Computed values

compound	case	theory	remark	−E_ads, relative to the free atom (positive for stable adsorption) [eV]
a single Co adatom on bare Si(100), with buckled dimers (p(2×2))	unreacted with the surface	HSE06+D3(BJ)//r2SCAN+rVV10	the same calculation in r2SCAN+rVV10 missed its lab check; an atom lies within the surface; the program warned about an electronic state	2.07